Simulation summary

amorphous gallium zinc oxide with an atomic Ga:Zn ratio of 1:1, O atom (bonded to 3 Ga and 1 Zn; 3.53 Å from the defect) at an O vacancy (charge +2; the missing O was bonded to 1 Ga and 3 Zn; nearest metals Ga at 2.1 Å, Zn at 2.2 Å, Zn at 2.3 Å, Zn at 2.4 Å and Zn at 3.7 Å) by r²SCAN (remark: not checked against measurements; a learned potential made the glass; without the cell's charged background, about 0.2 eV higher per unit of positive charge; with the core hole its sign may differ) => initial-state O 1s core-level binding energy shift relative to the O average in the defect-free film 0.07 eV, ΔEB(O 1s, initial state) with respect to the same site in the defect-free cell 0.23 eV
amorphous indium zinc oxide with an atomic In:Zn ratio of 1:2, O atom (bonded to 3 In and 1 Zn; 3.21 Å from the defect) at an O vacancy holding one H (charge +1; as H on metal; the missing O was bonded to 2 In and 2 Zn; nearest metals Zn at 1.9 Å, In at 2.3 Å, Zn at 2.6 Å, In at 2.7 Å and Zn at 3.1 Å) by r²SCAN (remark: not checked against measurements; a learned potential made the glass; without the cell's charged background, about 0.2 eV higher per unit of positive charge; with the core hole its sign may differ) => initial-state O 1s core-level binding energy shift relative to the O average in the defect-free film 0.10 eV, ΔEB(O 1s, initial state) with respect to the same site in the defect-free cell 0.11 eV
amorphous In-Ga oxide (In:Ga = 3:1), O atom (bonded to 3 In and 1 Ga; 2.62 Å from the defect) at interstitial H (charge +1; as a hydroxyl; nearest metals Ga at 2.5 Å, In at 2.6 Å, In at 2.9 Å, In at 3.0 Å and In at 3.1 Å) by r²SCAN (remark: not checked against measurements; a learned potential made the glass; without the cell's charged background, about 0.2 eV higher per unit of positive charge; with the core hole its sign may differ) => initial-state O 1s core-level binding energy shift relative to the O average in the defect-free film -0.01 eV, ΔEB(O 1s, initial state) with respect to the same site in the defect-free cell 0.03 eV
In-Ga-Zn oxide (amorphous, 3:1:2 metal atomic ratio), O atom (bonded to 3 Ga; 3.16 Å from the defect) at an O vacancy with one H 3.6 Å away (charge -1; as H on metal; the missing O was bonded to 3 In and 1 Ga; the metals nearest to the vacant site are Zn at 1.5 Å, Ga at 1.6 Å, In at 2.5 Å, Zn at 2.8 Å and Zn at 3.5 Å) by r²SCAN (remark: not checked against measurements; a learned potential made the glass; it may ionize in a larger cell; metals trap two of the electrons, and in HSE06 such forms are almost never as stable as charge +1; without the cell's charged background, about 0.2 eV higher per unit of positive charge; with the core hole its sign may differ) => initial-state O 1s core-level binding energy shift relative to the O average in the defect-free film 0.47 eV, ΔEB(O 1s, initial state) with respect to the same site in the defect-free cell -0.46 eV
In-Ga-Zn oxide (amorphous, 1:4:1 metal atomic ratio), O atom (bonded to 1 In and 2 Ga; 3.27 Å from the defect) at an O vacancy (charge +2; the missing O was bonded to 3 Ga; nearest metals Ga at 2.4 Å, Ga at 2.7 Å, Ga at 2.9 Å, Ga at 3.3 Å and Ga at 3.5 Å) by r²SCAN (remark: not checked against measurements; a learned potential made the glass; without the cell's charged background, about 0.2 eV higher per unit of positive charge; with the core hole its sign may differ) => initial-state O 1s core-level binding energy shift relative to the O average in the defect-free film 0.12 eV, ΔEB(O 1s, initial state) with respect to the same site in the defect-free cell 0.17 eV
In-Ga-Zn oxide (amorphous, 3:1:1 metal atomic ratio), O atom (bonded to 3 In and 1 Zn; 3.61 Å from the defect) at an O vacancy (charge +2; the missing O was bonded to 2 In, 1 Ga and 1 Zn; nearest metals Zn at 2.3 Å, In at 2.5 Å, In at 2.7 Å, Ga at 2.9 Å and In at 3.1 Å) by r²SCAN (remark: not checked against measurements; a learned potential made the glass; without the cell's charged background, about 0.2 eV higher per unit of positive charge; with the core hole its sign may differ) => initial-state O 1s core-level binding energy shift relative to the O average in the defect-free film -0.07 eV, ΔEB(O 1s, initial state) with respect to the same site in the defect-free cell -0.03 eV
a-InGaZnO4 (low density, 4.75 g/cc), O atom (bonded to 1 In, 1 Ga and 1 Zn; to 2 In, 1 Ga and 1 Zn without the defect; 3.94 Å from the defect) at an O vacancy (charge +2; the missing O was bonded to 3 In and 1 Ga; nearest metals In at 2.0 Å, In at 2.2 Å, Ga at 2.4 Å, In at 2.8 Å and Zn at 3.6 Å) by r²SCAN (remark: not checked against measurements; a learned potential made the glass; includes a lasting rearrangement of the glass; without the cell's charged background, about 0.2 eV higher per unit of positive charge; with the core hole its sign may differ) => initial-state O 1s core-level binding energy shift relative to the O average in the defect-free film -0.22 eV, ΔEB(O 1s, initial state) with respect to the same site in the defect-free cell -0.04 eV
amorphous Ga-Zn oxide (Ga:Zn = 1:2), O atom (bonded to 3 Zn; 2.81 Å from the defect) at an O vacancy with one H 3.9 Å away (charge -1; as H on metal; the missing O was bonded to 1 Ga and 3 Zn; the metals nearest to the vacant site are Zn at 1.5 Å, Zn at 1.6 Å, Zn at 1.8 Å, Zn at 2.0 Å and Zn at 3.3 Å) by r²SCAN (remark: not checked against measurements; a learned potential made the glass; metals trap two of the electrons, and in HSE06 such forms are almost never as stable as charge +1; without the cell's charged background, about 0.2 eV higher per unit of positive charge; with the core hole its sign may differ) => initial-state O 1s core-level binding energy shift relative to the O average in the defect-free film -0.45 eV, ΔEB(O 1s, initial state) with respect to the same site in the defect-free cell 0.08 eV
In-Ga-Zn oxide (amorphous, 2:1:2 metal atomic ratio), O atom (bonded to 2 In and 2 Zn; 3.53 Å from the defect) at an O vacancy holding one H (charge +1; as H on metal; the missing O was bonded to 2 Ga and 1 Zn; nearest metals Ga at 1.7 Å, Zn at 2.1 Å, Ga at 2.8 Å, Zn at 2.9 Å and In at 3.4 Å) by r²SCAN (remark: not checked against measurements; a learned potential made the glass; includes a lasting rearrangement of the glass; without the cell's charged background, about 0.2 eV higher per unit of positive charge; with the core hole its sign may differ) => initial-state O 1s core-level binding energy shift relative to the O average in the defect-free film -0.60 eV, ΔEB(O 1s, initial state) with respect to the same site in the defect-free cell 0.02 eV
amorphous In-Ga-Zn oxide (In:Ga:Zn = 2:1:3), O atom (bonded to 1 In and 3 Zn; 3.44 Å from the defect) at an O vacancy (charge +2; the missing O was bonded to 3 In and 1 Zn; nearest metals In at 2.2 Å, Zn at 2.4 Å, In at 2.4 Å, In at 2.5 Å and Zn at 2.8 Å) by r²SCAN (remark: not checked against measurements; a learned potential made the glass; without the cell's charged background, about 0.2 eV higher per unit of positive charge; with the core hole its sign may differ) => initial-state O 1s core-level binding energy shift relative to the O average in the defect-free film 0.57 eV, ΔEB(O 1s, initial state) with respect to the same site in the defect-free cell 0.34 eV
amorphous indium gallium oxide with an atomic In:Ga ratio of 2:1, O atom (bonded to 1 In and 2 Ga; 1.75 Å from the defect) at an O vacancy holding one H (charge +1; as H on metal; the missing O was bonded to 1 In and 2 Ga; nearest metals In at 1.6 Å, Ga at 1.9 Å, Ga at 3.2 Å, In at 3.2 Å and Ga at 3.3 Å) by r²SCAN (remark: not checked against measurements; a learned potential made the glass; includes a lasting rearrangement of the glass; without the cell's charged background, about 0.2 eV higher per unit of positive charge; with the core hole its sign may differ) => initial-state O 1s core-level binding energy shift relative to the O average in the defect-free film -0.27 eV, ΔEB(O 1s, initial state) with respect to the same site in the defect-free cell 0.38 eV
amorphous indium zinc oxide with an atomic In:Zn ratio of 2:1, O atom (bonded to 3 In and 1 Zn; 3.46 Å from the defect) at interstitial H (charge -1; as H on metal; nearest metals Zn at 1.8 Å, In at 1.9 Å, Zn at 2.3 Å, Zn at 2.9 Å and In at 3.5 Å) by r²SCAN (remark: not checked against measurements; a learned potential made the glass; usually not the lowest form at this charge; without the cell's charged background, about 0.2 eV higher per unit of positive charge; with the core hole its sign may differ) => initial-state O 1s core-level binding energy shift relative to the O average in the defect-free film -0.30 eV, ΔEB(O 1s, initial state) with respect to the same site in the defect-free cell 0.01 eV
amorphous In-Zn oxide (In:Zn = 1:1), O atom (bonded to 3 In and 1 Zn; 3.96 Å from the defect) at an O vacancy (charge +2; the missing O was bonded to 4 In; nearest metals In at 1.7 Å, In at 2.5 Å, In at 2.7 Å, In at 2.7 Å and Zn at 3.5 Å) by r²SCAN (remark: not checked against measurements; a learned potential made the glass; the structure isn't a minimum in HSE06; without the cell's charged background, about 0.2 eV higher per unit of positive charge; with the core hole its sign may differ) => initial-state O 1s core-level binding energy shift relative to the O average in the defect-free film 0.68 eV, ΔEB(O 1s, initial state) with respect to the same site in the defect-free cell 0.33 eV
amorphous In-Zn oxide (In:Zn = 1:5), O atom (bonded to 4 Zn; 3.15 Å from the defect) at an O vacancy holding two H (charge +2; as one H on metal and a hydroxyl; the missing O was bonded to 2 In and 2 Zn; nearest metals Zn at 1.9 Å, Zn at 1.9 Å, In at 2.6 Å, In at 2.9 Å and Zn at 3.3 Å) by r²SCAN (remark: not checked against measurements; a learned potential made the glass; without the cell's charged background, about 0.2 eV higher per unit of positive charge; with the core hole its sign may differ) => initial-state O 1s core-level binding energy shift relative to the O average in the defect-free film -0.17 eV, ΔEB(O 1s, initial state) with respect to the same site in the defect-free cell -0.20 eV
amorphous gallium zinc oxide with an atomic Ga:Zn ratio of 1:5, O atom (bonded to 3 Zn; 2.82 Å from the defect) at an O vacancy holding one H (charge +1; as H on metal; the missing O was bonded to 1 Ga and 3 Zn; nearest metals Ga at 1.8 Å, Zn at 2.0 Å, Zn at 2.5 Å, Zn at 2.7 Å and Ga at 3.2 Å) by r²SCAN (remark: not checked against measurements; a learned potential made the glass; without the cell's charged background, about 0.2 eV higher per unit of positive charge; with the core hole its sign may differ) => initial-state O 1s core-level binding energy shift relative to the O average in the defect-free film -0.13 eV, ΔEB(O 1s, initial state) with respect to the same site in the defect-free cell 0.06 eV
In-Ga-Zn oxide (amorphous, 1:1:2 metal atomic ratio), O atom (bonded to 1 In, 1 Ga and 2 Zn; to 1 In, 1 Ga and 1 Zn without the defect; 2.80 Å from the defect) at interstitial H (charge +1; as a hydroxyl; nearest metals Zn at 2.4 Å, Zn at 2.4 Å, Zn at 2.5 Å, In at 2.7 Å and Zn at 2.8 Å) by r²SCAN (remark: not checked against measurements; a learned potential made the glass; includes a lasting rearrangement of the glass; without the cell's charged background, about 0.2 eV higher per unit of positive charge; with the core hole its sign may differ) => initial-state O 1s core-level binding energy shift relative to the O average in the defect-free film 0.45 eV, ΔEB(O 1s, initial state) with respect to the same site in the defect-free cell 0.63 eV
amorphous gallium zinc oxide with an atomic Ga:Zn ratio of 5:1, O atom (bonded to 2 Ga and 1 Zn; 3.00 Å from the defect) at an O vacancy holding one H (charge +1; as H on metal; the missing O was bonded to 3 Ga; nearest metals Ga at 1.8 Å, Ga at 2.1 Å, Ga at 2.9 Å, Ga at 3.1 Å and Ga at 3.7 Å) by r²SCAN (remark: not checked against measurements; a learned potential made the glass; includes a lasting rearrangement of the glass; without the cell's charged background, about 0.2 eV higher per unit of positive charge; with the core hole its sign may differ) => initial-state O 1s core-level binding energy shift relative to the O average in the defect-free film -0.21 eV, ΔEB(O 1s, initial state) with respect to the same site in the defect-free cell -0.15 eV
amorphous In-Ga-Zn oxide (In:Ga:Zn = 2:3:1), O atom (bonded to 1 In and 2 Ga; 2.42 Å from the defect) at interstitial H (charge -1; as H on metal; nearest metals Zn at 1.7 Å, Ga at 2.0 Å, In at 2.2 Å, In at 2.3 Å and Zn at 2.9 Å) by r²SCAN (remark: not checked against measurements; a learned potential made the glass; usually not the lowest form at this charge; without the cell's charged background, about 0.2 eV higher per unit of positive charge; with the core hole its sign may differ) => initial-state O 1s core-level binding energy shift relative to the O average in the defect-free film -0.53 eV, ΔEB(O 1s, initial state) with respect to the same site in the defect-free cell 0.01 eV
amorphous In-Ga-Zn oxide (In:Ga:Zn = 3:2:1), O atom (bonded to 2 In, 1 Ga and 1 Zn; 2.58 Å from the defect) at an O vacancy holding one H (charge -1; as H on metal; the missing O was bonded to 1 In, 2 Ga and 1 Zn; nearest metals Ga at 1.8 Å, In at 1.9 Å, Ga at 2.3 Å, Zn at 2.3 Å and Ga at 3.5 Å) by r²SCAN (remark: not checked against measurements; a learned potential made the glass; metals trap two of the electrons, and in HSE06 such forms are almost never as stable as charge +1; without the cell's charged background, about 0.2 eV higher per unit of positive charge; with the core hole its sign may differ) => initial-state O 1s core-level binding energy shift relative to the O average in the defect-free film 0.14 eV, ΔEB(O 1s, initial state) with respect to the same site in the defect-free cell -0.09 eV
amorphous indium gallium oxide with an atomic In:Ga ratio of 1:5, O atom (bonded to 3 Ga; 3.10 Å from the defect) at an O vacancy holding one H (charge -1; as H on metal; the missing O was bonded to 3 Ga; nearest metals Ga at 1.6 Å, Ga at 1.8 Å, Ga at 2.5 Å, Ga at 3.4 Å and Ga at 3.6 Å) by r²SCAN (remark: not checked against measurements; a learned potential made the glass; metals trap two of the electrons, and in HSE06 such forms are almost never as stable as charge +1; without the cell's charged background, about 0.2 eV higher per unit of positive charge; with the core hole its sign may differ) => initial-state O 1s core-level binding energy shift relative to the O average in the defect-free film 0.30 eV, ΔEB(O 1s, initial state) with respect to the same site in the defect-free cell 0.00 eV
amorphous indium gallium oxide with an atomic In:Ga ratio of 1:2, O atom (of a hydroxyl; neighbours Ga at 1.87 Å (which has 4 O), Ga at 1.88 Å (4 O); H at 1.089 Å; 1.09 Å from the defect) at interstitial H (charge -1; as a hydroxyl; nearest metals Ga at 2.4 Å, Ga at 2.4 Å, Ga at 2.5 Å, Ga at 2.7 Å and In at 2.9 Å) by r²SCAN (remark: not checked against measurements; a learned potential made the glass; metals trap two of the electrons, and in HSE06 such forms are almost never as stable as charge +1; includes a lasting rearrangement of the glass; without the cell's charged background, about 0.2 eV higher per unit of positive charge; with the core hole its sign may differ) => initial-state O 1s core-level binding energy shift relative to the O average in the defect-free film 1.01 eV, ΔEB(O 1s, initial state) with respect to the same site in the defect-free cell 0.97 eV
In-Ga-Zn oxide (amorphous, 1:3:6 metal atomic ratio), O atom (bonded to 4 Zn; 2.70 Å from the defect) at interstitial H (charge -1; as H on metal; nearest metals Zn at 1.7 Å, Zn at 1.7 Å, Zn at 3.1 Å, Zn at 3.1 Å and Zn at 3.3 Å) by r²SCAN (remark: not checked against measurements; a learned potential made the glass; usually not the lowest form at this charge; without the cell's charged background, about 0.2 eV higher per unit of positive charge; with the core hole its sign may differ) => initial-state O 1s core-level binding energy shift relative to the O average in the defect-free film -0.10 eV, ΔEB(O 1s, initial state) with respect to the same site in the defect-free cell -0.25 eV
In-Ga-Zn oxide (amorphous, 1:2:1 metal atomic ratio), O atom (bonded to 1 In, 1 Ga and 2 Zn; 3.32 Å from the defect) at interstitial H (charge +1; as a hydroxyl; nearest metals Ga at 2.5 Å, Ga at 2.5 Å, Zn at 2.9 Å, In at 3.0 Å and In at 3.9 Å) by r²SCAN (remark: not checked against measurements; a learned potential made the glass; without the cell's charged background, about 0.2 eV higher per unit of positive charge; with the core hole its sign may differ) => initial-state O 1s core-level binding energy shift relative to the O average in the defect-free film 0.47 eV, ΔEB(O 1s, initial state) with respect to the same site in the defect-free cell 0.36 eV
amorphous Ga2O3, O atom (bonded to 3 Ga; 2.69 Å from the defect) at an O vacancy holding two H (charge 0; as two H on metals; the missing O was bonded to 3 Ga; nearest metals Ga at 1.8 Å, Ga at 1.9 Å, Ga at 2.0 Å, Ga at 2.8 Å and Ga at 3.2 Å) by r²SCAN (remark: not checked against measurements; a learned potential made the glass; with the core hole its sign may differ) => initial-state O 1s core-level binding energy shift relative to the O average in the defect-free film 0.24 eV, ΔEB(O 1s, initial state) with respect to the same site in the defect-free cell -0.13 eV
amorphous indium gallium oxide with an atomic In:Ga ratio of 1:1, O atom (bonded to 3 Ga; 3.84 Å from the defect) at interstitial H (charge +1; as a hydroxyl; nearest metals In at 2.4 Å, Ga at 2.4 Å, Ga at 2.5 Å, In at 2.6 Å and In at 3.8 Å) by r²SCAN (remark: not checked against measurements; a learned potential made the glass; without the cell's charged background, about 0.2 eV higher per unit of positive charge; with the core hole its sign may differ) => initial-state O 1s core-level binding energy shift relative to the O average in the defect-free film 1.22 eV, ΔEB(O 1s, initial state) with respect to the same site in the defect-free cell 0.14 eV
amorphous indium zinc oxide with an atomic In:Zn ratio of 5:1, O atom (neighbours Zn at 2.05 Å (which has 5 O), In at 2.14 Å (5 O), In at 2.17 Å (6 O), In at 2.17 Å (5 O); 3.39 Å from the defect) at an O vacancy (charge +2; the missing O was bonded to 3 In and 1 Zn; nearest metals Zn at 1.3 Å, In at 2.3 Å, In at 2.4 Å, In at 2.9 Å and Zn at 3.2 Å) by r²SCAN (remark: not checked against measurements; a learned potential made the glass; includes a lasting rearrangement of the glass; without the cell's charged background, about 0.2 eV higher per unit of positive charge; with the core hole its sign may differ) => initial-state O 1s core-level binding energy shift relative to the O average in the defect-free film 0.39 eV, ΔEB(O 1s, initial state) with respect to the same site in the defect-free cell 0.64 eV
amorphous indium zinc oxide with an atomic In:Zn ratio of 1:3, O atom (bonded to 1 In and 3 Zn; 3.10 Å from the defect) at two interstitial H from a split H2 (charge 0; as one H on metal and a hydroxyl; the metals nearest to either H are Zn at 1.6 Å, Zn at 1.7 Å, Zn at 2.5 Å, Zn at 2.5 Å and In at 2.7 Å) by r²SCAN (remark: not checked against measurements; a learned potential made the glass; includes a lasting rearrangement of the glass; with the core hole its sign may differ) => initial-state O 1s core-level binding energy shift relative to the O average in the defect-free film 0.09 eV, ΔEB(O 1s, initial state) with respect to the same site in the defect-free cell 0.07 eV
In-Ga-Zn oxide (amorphous, 5:1:6 metal atomic ratio), O atom (bonded to 2 In and 2 Zn; 3.46 Å from the defect) at an O vacancy holding one H (charge +1; as H on metal; the missing O was bonded to 1 In and 2 Zn; nearest metals Zn at 1.9 Å, Zn at 2.0 Å, In at 2.3 Å, Zn at 2.8 Å and Zn at 3.1 Å) by r²SCAN (remark: not checked against measurements; a learned potential made the glass; includes a lasting rearrangement of the glass; without the cell's charged background, about 0.2 eV higher per unit of positive charge; with the core hole its sign may differ) => initial-state O 1s core-level binding energy shift relative to the O average in the defect-free film -0.20 eV, ΔEB(O 1s, initial state) with respect to the same site in the defect-free cell -0.24 eV
In-Ga-Zn oxide (amorphous, 1:1:4 metal atomic ratio), O atom (bonded to 1 In and 3 Zn; 2.68 Å from the defect) at an O vacancy holding two H (charge 0; as two H on metals; the missing O was bonded to 1 In, 1 Ga and 2 Zn; nearest metals Ga at 1.8 Å, Zn at 2.1 Å, In at 2.4 Å, Zn at 2.6 Å and Ga at 3.3 Å) by r²SCAN (remark: not checked against measurements; a learned potential made the glass; with the core hole its sign may differ) => initial-state O 1s core-level binding energy shift relative to the O average in the defect-free film 0.17 eV, ΔEB(O 1s, initial state) with respect to the same site in the defect-free cell -0.12 eV
amorphous gallium zinc oxide with an atomic Ga:Zn ratio of 2:1, O atom (bonded to 2 Ga and 2 Zn; 2.43 Å from the defect) at an O vacancy with one H 2.5 Å away (charge -1; as H on metal; the missing O was bonded to 2 Ga and 2 Zn; the metals nearest to the vacant site are Zn at 1.6 Å, Ga at 2.1 Å, Ga at 2.2 Å, Zn at 2.4 Å and Ga at 3.6 Å) by r²SCAN (remark: not checked against measurements; a learned potential made the glass; metals trap two of the electrons; without the cell's charged background, about 0.2 eV higher per unit of positive charge; with the core hole its sign may differ) => initial-state O 1s core-level binding energy shift relative to the O average in the defect-free film -0.31 eV, ΔEB(O 1s, initial state) with respect to the same site in the defect-free cell 0.27 eV
In-Ga-Zn oxide (amorphous, 1:3:2 metal atomic ratio), O atom (bonded to 1 In, 1 Ga and 1 Zn; 3.77 Å from the defect) at an O vacancy with one H 3.6 Å away (charge -1; as H on metal; the missing O was bonded to 1 Ga and 3 Zn; the metals nearest to the vacant site are Zn at 1.2 Å, Ga at 1.6 Å, Zn at 2.4 Å, Ga at 3.0 Å and Ga at 3.5 Å) by r²SCAN (remark: not checked against measurements; a learned potential made the glass; metals trap two of the electrons, and in HSE06 such forms are almost never as stable as charge +1; without the cell's charged background, about 0.2 eV higher per unit of positive charge; with the core hole its sign may differ) => initial-state O 1s core-level binding energy shift relative to the O average in the defect-free film -0.20 eV, ΔEB(O 1s, initial state) with respect to the same site in the defect-free cell 0.14 eV